Calculated properties

[r²SCAN+D3(BJ)] POF [P21], +3.6% uniaxial strain along [001], other dimensions held: calculated smallest direct gap = 4.457 eV
[HSE06] RuHfGe [P-6m2]: density of states within about 0.2 eV of the Fermi level = 0.445 states/eV per atom, mean Fermi velocity = 5.848 10⁵ m/s, shear modulus (Hill average) = 54.34 GPa, Young's modulus (Hill average) = 149.0 GPa, elastic constant C11 = 311.4 GPa, elastic constant C12 = 251.0 GPa
[ωB97X] Mo2VSe2Te4 [P3m1], +2% biaxial strain in the (0001) plane: net magnetic moment = 0.11 μB/atom
[AM05] In5Cu3Ag2 [P3m1] (remark: doubtful): density of states within about 0.2 eV of the Fermi level = 0.334 states/eV per atom
[PBEsol+DMFT] Tl2Cu2CaBa2O8 [I4/mmm], at 12 GPa: calculated band gap = 0.00 eV
[LDA] Al2SeS [P21/m]: volume = 22.5 Å³/atom
[GFN1-xTB (tight binding)] Sn4CSi3 [Amm2], -1% biaxial strain in the (001) plane: energy relative to the unstrained cell = 1.014 meV/atom, mean in-plane stress, positive in tension = -0.673 GPa
[PET-OMat-S (machine-learned potential)] Nb2P [Pnma]: lowest optical phonon at the zone centre (negative if imaginary) = 97.46 cm⁻¹
[TM] Au8Zr [I4/mmm]: density of states within about 0.2 eV of the Fermi level = 0.544 states/eV per atom
[HSE06] Li4Rb3KTe4 [I4mm], -1.5% biaxial strain in the (001) plane: mean electron effective mass = 0.25 m_e
[PET-OMat-S (machine-learned potential)] IrMoO5 [Amm2], at 6 GPa: volume = 13.0 Å³/atom
[SCAN] Ta2HfBaO8 [P-3m1]: hole mass (harmonic mean over directions) = 2.831 m_e
[WC] Nb2BaLi2O7 [I4/mmm]: hole mass (harmonic mean over directions) = 1.436 m_e
[PBEsol] Hg3MgSTe3 [Amm2]: shear modulus (Hill average) = 12.47 GPa, Young's modulus (Hill average) = 34.12 GPa, Poisson's ratio (Hill average) = 0.368, longitudinal speed of sound in a polycrystal = 2.965 km/s, transverse speed of sound in a polycrystal = 1.356 km/s, elastic Debye temperature = 143.6 K
[r²SCAN+rVV10] Mn2Li14O9 [P-3]: largest spin moment on one atom = 3.963 μB
[HISS] Cu2Sb-type MnAlGe [P4/nmm], -2.25% biaxial strain in the (001) plane: density of states within about 0.2 eV of the Fermi level = 0.295 states/eV per atom, spin polarisation near the Fermi level = -37.74 %, largest spin moment on one atom = 3.471 μB; vs measured: unstrained MnAlGe (Cu2Sb type, P4/nmm): ordered moment 1.7 μB (for Mn, M(I) site)